Within ωB97X-D3(BJ), the post-reaction adduct of the vapor-phase protonolysis WCl6 + (CH3)3CNH2 → W((CH3)3CNH)Cl5 + HCl (calculated as a singlet) is found to have a r_W–Cl (bond cleaved in the reaction) of 3.98 Å, a Mayer bond order for the tungsten–chlorine bond that undergoes cleavage in the reaction of 0.15, a r_H–N (bond cleaved in the reaction) of 1.13 Å, a Mayer bond order for the hydrogen–nitrogen bond that undergoes cleavage in the reaction of 0.65, a tungsten–nitrogen distance for the bond that the reaction forms of 2.14 Å and a MBO(W–N) for the bond formed during the reaction of 0.69.
the exit-channel complex of the gas-phase WH(O)2Cl + SiH4 → WH2(O)2 + SiH3Cl ligand exchange (calculated as a singlet) was studied in ωB97X-D3(BJ), where its r_W–Cl (bond cleaved in the reaction) equals 2.69 Å, its Mayer bond order for the tungsten–chlorine bond that undergoes cleavage in the reaction equals 0.32, its r_Si–H (bond cleaved in the reaction) equals 2.63 Å, its Mayer bond order for the silicon–hydrogen bond that undergoes cleavage in the reaction equals 0.03, its tungsten–hydrogen distance for the bond that the reaction forms equals 1.74 Å and its MBO(W–H) for the bond formed during the reaction equals 0.92.